Computed values

r²SCAN gives BaF₄Mg(110) surface [Cmc2₁] (F termination above Mg) an E − E_VBM of occupied surface states of 0.32 eV, an energy of the lowest unoccupied surface state below the CBM of 0.54 eV and a half the trace of the surface stress tensor (tensile positive) of 0.9 N/m. r²SCAN gives AgLaOS(001) surface [P4/nmm] (half a plane of Ag termination above S) an E − E_VBM of occupied surface states of 0.25 eV and a half the trace of the surface stress tensor (tensile positive) of -0.8 N/m. r²SCAN gives CN₄Si₂(100) surface [Aea2] (N termination above Si) an E − E_VBM of occupied surface states of 0.26 eV, an energy of the lowest unoccupied surface state below the CBM of 0.34 eV and a half the trace of the surface stress tensor (tensile positive) of 1.1 N/m. r²SCAN predicts that the (101) surface of Ca3AlP3 [Pnma] (ending in Ca (out of CaP) over P (out of CaP) and Ca) has an E − E_VBM of occupied surface states of 0.27 eV and a half the trace of the surface stress tensor (tensile positive) of -0.2 N/m.